The reaction SiCl2(g) + Cl* → SiCl3* (insertion in a surface bond) at a surface Si atom on chlorine-passivated silicon (001) 2×1 surface at +3.0% strain parallel to the surface (2.51 nm² cell) was studied in transition-state theory on HSE06-D3(BJ)//r2SCAN+rVV10 (remark: not checked against measurements), where its log10 k (s⁻¹) for barrier crossing from the adsorbed state, 800 °C equals 10.3 and its log10 k (s⁻¹) for barrier crossing from the adsorbed state, 1000 °C equals 10.5.